Computed values

When gaseous BaMe2 (name: dimethylbarium) is calculated with ωB97M-V//ωB97X-D3(BJ), the Ba 6s share of the extra electron's orbital in the relaxed anion is 60 %, the share of the extra electron's orbital in the relaxed anion that lies outside the free atoms' occupied shells is 35 % and the root-mean-square radius of the extra electron's orbital in the relaxed anion is 3.9 Å.